DFT results

HSE12s+SOC predicts that Zn₅Pd₂Mg (space group C2/m, No. 12) (remark: doubtful) has a density of states within about 0.4 eV of the Fermi level of 0.232 states/eV per atom.